Calculated properties

RPBE//r2SCAN+rVV10 predicts that the etch step (*Ge)GeH2F + H2O(g) → *GeH + GeH2F(OH)(g) (H2O breaking the last Ge-Ge back bond) on slab of Ge(111) whose top-layer atoms are each capped with one H (1.25 nm² cell) (remark: not checked against measurements) has an adsorption energy of the pre-reaction complex (negative if exothermic) of 0.06 eV, a ΔE_rxn with reactants and products at infinite separation of 0.07 eV, a ΔE (separated reactants → adsorbed products) of 0.21 eV and a desorption energy of the gas-phase product of -0.14 eV.
RPBE//r2SCAN+rVV10 predicts that the reaction Si-O-H* + ZrCl4 → Si-O-ZrCl3* + HCl (next cycle's ligand exchange; following O-H* + SiCl4 → O-SiCl3* + HCl and then O-SiCl3* + H2O → O-SiCl2(OH)* + HCl and then O-SiCl2(OH)* + H2O → O-SiCl(OH)2* + HCl and then O-SiCl(OH)2* + H2O → O-Si(OH)3* + HCl; the grafted Si is bonded to one O of the surface) on α-cristobalite SiO2(101) with a single-silanol density of 4.9 nm⁻² (1.63 nm² cell) (remark: not checked against measurements) has an energy of adsorption of the unreacted species (exothermic taken as negative) of 0.01 eV, a reaction energy with reactants and products at infinite separation of 0.12 eV, an energy of the adsorbed products relative to the separated reactants, prior to desorption of 0.28 eV and a desorption energy of the gas-phase product of -0.16 eV.
rev-vdW-DF2//r2SCAN+rVV10 predicts that the etch step (*Si)2(*SiH)Si(NH2) + H2O(g) → (*Si)2Si(NH2)(OH) + *SiH2 (H2O breaking the Si-Si dimer bond) on Si(100)-(2×1) fully covered by NH2–Si–Si–H dimers, all oriented the same way within the row (1.18 nm² cell) (remark: not checked against measurements) has an adsorption energy of the pre-reaction complex (negative if exothermic) of -0.52 eV and an E_rxn (product minus isolated reactants) of -0.90 eV.
HSE06-D3(BJ)//r2SCAN+rVV10 predicts that the reaction AlCl3(g) + NH2* → NH(AlCl2)* + HCl(g) (exchange with a surface group; the two bonds swap partners) at a surface In atom on otherwise adsorbate-free InN(10-10) surface (a neighbouring N bears H, 1.61 nm² cell) (remark: not checked against measurements; the surface rearranged as it relaxed) has a precursor-state adsorption energy before reaction (negative = bound) of -4.07 eV.
rev-vdW-DF2//r2SCAN+rVV10 predicts that the etch step *Zr + *OH + HI(g) → *Zr-I + H2O(g) (HI turning OH into H2O) on hydroxyl-covered monoclinic ZrO2(001) bearing 7.5 μ-OH per nm² (1.07 nm² cell) (remark: not checked against measurements) has an adsorption energy of the pre-reaction complex (negative if exothermic) of -0.41 eV, a ΔE_rxn with reactants and products at infinite separation of 0.15 eV, a ΔE (separated reactants → adsorbed products) of -0.89 eV and a desorption energy of the gas-phase product of 1.04 eV.
RPBE//r2SCAN+rVV10 gives the ligand transfer F* + Si(CH3)3(NMe2) → NMe2* + SiF(CH3)3, which hands NMe2 to a top Si atom (originally bonded to 3 N and 1 F) on (0001) face of beta-Si3N4 bearing 6.0 fluorine atoms and 6.0 NH per square nanometer (1.50 nm² cell) (remark: not checked against measurements) an adsorption energy of the unreacted molecule (negative = exothermic) of 0.38 eV, a ΔE (separated reactants → separated products) of 0.32 eV, a ΔE_rxn (separated reactants → adsorbed products, before desorption) of 0.69 eV and a product desorption energy of -0.38 eV.
ωB97M-V//r2SCAN+rVV10 predicts that the reaction H2(g) + Cl* → H* + HCl(g) (exchange with a surface group; the two bonds swap partners) at a surface Si atom on otherwise H-covered 3C-SiC(001)-2×1 (a neighbouring Si bears H, 1.52 nm² cell) (remark: not checked against measurements) has a precursor-state adsorption energy before reaction (negative = bound) of -0.05 eV, an energy of the separated products relative to the separated reactants of 0.81 eV, a ΔE_rxn from the separated reactants to the adsorbed products, prior to desorption of 0.64 eV and a desorption energy of the gaseous product of 0.17 eV.